DFT results

- Zn2InAl3O8 [Cm], +2% uniaxial strain along [100]: PBEsol+D3(BJ) energy relative to the unstrained cell 3.379 meV/atom, uniaxial stress, positive in tension 5.218 GPa
- monoclinic Ga3Al5N3As5 [Cm], +1.5% (100) biaxial strain: PBEsol energy relative to the unstrained cell 3.544 meV/atom, mean in-plane stress, positive in tension 2.063 GPa